Computed values

crystal	system	functional	remark	energy of the transition state less that on the clean surface, both relative to the gas [eV]
decomposition of surface-bound Ir(CH$_2$CHCH$_2$)(CO)$_3$ to surface-bound Ir(CH$_2$CHCH)(CO)$_3$ and H on Ir(211) with 2.2 coadsorbed CH$_2$CHCH$_2$ per nm²	lateral cell area: 1.82 nm²	RPBE//rev-vdW-DF2	it binds differently on the clean surface	0.50